Computed values

1. bixbyite indium sesquioxide, substitutional Zn impurity at the In site (ZnIn), charge +1, spin 1, on the In site with 6 O at a mean 2.19 Å, about C2 symmetry, nucleus: In with 6 O at 2.15 to 2.26 Å, 2.26 Å from the atom with the most spin, mean of 2 alike: HSE06 (remark: a lower, rearranged state exists; the isotropic part lacks core polarization) smallest-magnitude principal value of the ¹¹⁵In hyperfine tensor -32.5 MHz, principal ¹¹⁵In hyperfine coupling constant of intermediate magnitude -33.3 MHz, ¹¹⁵In hyperfine A-tensor eigenvalue with the largest absolute value -36.0 MHz